Simulation summary

NbTe3Se8 in #12 by rVV10 (remark: doubtful: the cell and its end members may not have kept one structure) -> mixing energy relative to TeSe2 and NbSe2 in the C2/m structure 43.05 meV/atom
NbTeSe4 in C2/c by DFT-LDA (remark: doubtful: it includes the strain energy of another functional's geometry) -> mixing energy relative to TeSe2 and NbSe2 in the C2/m structure 78.37 meV/atom